Simulation summary

Zn3Cd2HgS6 in Pm; MACE-MPA-0+D3(BJ) (machine-learned potential); S-wave velocity of the polycrystalline material 2.059 km s⁻¹; Debye characteristic temperature from elastic data 245.0 K
TiHg4GeSe8 in C2; SevenNet-0 (machine-learned potential); S-wave velocity of the polycrystalline material 1.200 km s⁻¹; Debye characteristic temperature from elastic data 129.9 K
Al2CuAg in Imm2; DFT (PBE); S-wave velocity of the polycrystalline material 2.398 km s⁻¹; Debye characteristic temperature from elastic data 322.9 K
Cs3KCl4 in Im-3m; DFT-LDA; S-wave velocity of the polycrystalline material 1.889 km s⁻¹; Debye characteristic temperature from elastic data 201.6 K